First-principles data

Ga dangling bond (backed by two As and one O) with Si in place of the Ga near the interface of Al2O3 on cation-terminated In0.5Ga0.5As(001), depth 0.4 Å in In0.5Ga0.5As from interface 1, upper cation-terminated In0.5Ga0.5As(001)/Al2O3 interface
functional: HISS
remark: one site in one model; a metastable level in HSE06; a nearby site is lower; a lower state of another sort isn't counted; the same calculation in HSE06 missed its lab check
defect transition level (-1/-2) above EV of In0.5Ga0.5As: 0.79 eV